{"formula": "reaction Rh(C2H4)2(acac)* → Rh(C2H4)2* + acac* on Rh(111) precovered with 5.7 NH per nm²", "case": "1.57 nm² cell, acac: acetylacetonate", "xc": "harmonic transition-state theory on rev-vdW-DF2", "remark": "this method missed its lab check on clean surfaces' barriers; the barrier may be far too high, as the path may not begin at the reactant's lowest pose; may be too fast, as any rise to the separated fragments isn't counted", "log10(k_f/s⁻¹) at 200 °C": 2.1, "log10(k_f/s⁻¹) at 300 °C": 3.7, "log10(k_f/s⁻¹) at 400 °C": 4.9}